Calculated properties

According to DFT-PBE, CoAuSi2As2 (No. 160) has a density of states within about 0.2 eV of the Fermi level of 0.589 states/eV per atom. According to revPBE+SOC, a 2D sheet of TaS2 has a density of states within about 0.2 eV of the Fermi level of 0.501 states/eV per atom.